DFT results

Task: estimate the r2SCAN meta-GGA result for tetragonal AlCu4Ge3Sr2 (P-4m2, #115).
Answer: computed band gap 0.00 eV

Q: What does r2SCAN+rVV10 give for triclinic BH5P2 (P1, #1)?
A: The computed band gap is 3.27 eV.

Q: What does HSE06 hybrid DFT give for monoclinic HO2Y?
A: The computed band gap is 5.78 eV.

Q: What does r2SCAN meta-GGA give for monoclinic AlGa2Pd8 (C2/m, #12)?
A: The computed band gap is 0.00 eV.

Q: What does r2SCAN meta-GGA give for hexagonal Bi2Hf6Ir (P-62m, #189)?
A: The computed band gap is 0.00 eV.

Task: estimate the r2SCAN meta-GGA result for monoclinic La2NiPd (P2_1/m, #11).
Answer: computed band gap 0.00 eV

Q: What does HSE06 hybrid DFT give for Dy2CdTe4 (Fd-3m) (remark: 4f levels left out)?
A: The computed band gap is 0.59 eV.

Q: What does HSE06 hybrid DFT give for monoclinic Ag2Cl6Li3 (C2/m, #12)?
A: The computed band gap is 0.00 eV.

Task: estimate the HSE06 hybrid DFT result for C8H12CoN2O4S (Pmc21).
Answer: computed band gap 4.70 eV

Q: What does r2SCAN+rVV10 give for monoclinic Cl6MgPdRb (C2, #5)?
A: The computed band gap is 0.75 eV.

Task: estimate the HSE06 hybrid DFT result for LiTa3Rh4Sb4 (I-42m).
Answer: computed band gap 1.18 eV

Q: What does r2SCAN meta-GGA give for monoclinic K2LaO4Tl (P2/m, #10)?
A: The computed band gap is 1.46 eV.

Q: What does r2SCAN meta-GGA give for monoclinic EuLiSe3Y (C2/m, #12)?
A: The computed band gap is 0.00 eV.

Task: estimate the HSE06 hybrid DFT result for rhombohedral B2MgO6Po (R-3, #148).
Answer: computed band gap 5.12 eV

Q: What does HSE06 hybrid DFT give for monoclinic AlClS (C2/m, #12)?
A: The computed band gap is 4.89 eV.

Task: estimate the HSE06 hybrid DFT result for cubic GaLiPdTi (F-43m, #216).
Answer: computed band gap 1.13 eV